Task: estimate the r2SCAN+D3(BJ) result for tetragonal ordered NaCaAs0.5P0.5 in No. 115.
Answer: cell volume per atom 26.1 Å^3/atom

Task: estimate the PBEsol result for Cu2InAlTe4 in I-42m (remark: without LO-TO splitting).
Answer: highest optical phonon frequency at Γ 325 1/cm

Q: What does r2SCAN give for Ru2IrNi in Pmm2?
A: The electrical resistivity at 300 K is 17.1 μΩ-cm.

Task: estimate the HSE06 result for tetragonal ordered Si0.125Ge0.875 in No. 115 (at 4 GPa).
Answer: lattice parameter along the a axis 3.938 Å, c-axis lattice parameter 11.10 Å, mass density 5.178 g/cm³, average distance from each atom to its closest neighbor 2.403 Å, min. Si–1NN distance 2.382 Å and longest Si bond length in the first coordination shell 2.382 Å

Q: What does HSE06 give for tetragonal PbPt4Si3Ti4 in No. 121?
A: The computed electronic band gap is 1.47 eV.

Task: estimate the HSE06 result for orthorhombic CuIn2LiSe2Te2 in No. 42.
Answer: Γ-point frequency of the computational cell's topmost phonon branch 336.5 1/cm and mixing enthalpy with respect to I-42m LiCuIn2Te4 and I-42m LiCuIn2Se4 15.7 meV per atom

Task: estimate the r2SCAN result for rhombohedral LiPSn in No. 166.
Answer: formation energy from the elements -0.41 eV/atom

Q: What does PBEsol give for rhombohedral N2NaTa in No. 166 (remark: doubtful)?
A: The lowest ω_opt(Γ) (< 0 if imaginary) is 59.51 1/cm and the direction-averaged CLTE at room temperature is 16.67 ×10⁻⁶ K⁻¹.

Task: estimate the LDA result for HfNbIr4Zn2 in P4/mmm (remark: doubtful: it includes the strain energy of another functional's geometry).
Answer: formation energy from the elements -0.58 eV/atom

Q: What does PET-OMat-S (machine-learned potential) give for tetragonal Al2PtRh in No. 139?
A: The cell volume per atom is 14.1 Å^3/atom.

Q: What does MS2 give for hexagonal Re3Ru5 in No. 187 (remark: doubtful: it includes the strain energy of another functional's geometry)?
A: The formation energy from the elements is -0.06 eV/atom.

Task: estimate the PBEsol result for hexagonal In2RuZr6 in No. 189.
Answer: lowest ω_opt(Γ) (< 0 if imaginary) 71.99 1/cm